bare TiN (100) substrate, N atom (bonded to 2 C and Hf) of intact adsorbed Hf(NEtMe)4, surface coverage 0.56 nm⁻²; r2SCAN+rVV10; N-C bond distance: 1.45 Å; N-Hf bond distance: 2.11 Å; height h above the top non-H atom of the adsorbate-free slab: 4.5 Å